DFT results

Compound  System  Theory  Remark  Nuclear quadrupole interaction constant C_Q(¹¹⁵In) [MHz]  EFG tensor asymmetry
reduced-density amorphous InGaZnO$_4$ (ρ = 4.75 g cm⁻³)  In atom (with a share of the trapped electrons; neighbours O at 2.13, 2.20, 2.25 and 2.26 Å; nearest metal Zn at 2.61 Å; 2.6 Å from the defect) at interstitial H (charge -1; as a hydroxyl; nearest metals Zn at 2.3 Å, Ga at 2.3 Å, In at 2.6 Å, In at 2.8 Å and In at 2.8 Å)  LAK on r2SCAN geometries  such values missed their lab check, which had only other elements; a learned potential made the glass; it may ionize in a larger cell; metals trap two of the electrons, and in HSE06 such forms are almost never as stable as charge +1; includes a lasting rearrangement of the glass  -249  0.56